- Ni$_{3}$GaTe$_{2}$ (space group P6$_{3}$/mmc): rVV10 average volume per atom 19.0 A^3/atom
- YRuZn$_{4}$ (space group F$\bar{4}$3m), Y$_\text{Zn}^{×}$, cell size N$_{atoms}$ = 24: SOGGA11 density of states within about 0.4 eV of the Fermi energy 0.440 states/eV per atom
- Co$_{7}$Cu (space group Fm$\bar{3}$m): DFT (PBEsol) lattice parameter along the a axis 6.955 angstrom
- Rh$_{3}$CuZn$_{2}$ (space group Cmmm), (010) surface plane, film 6.3 angstroms in thickness: HISS calculated VBM–CBM gap 0.00 eV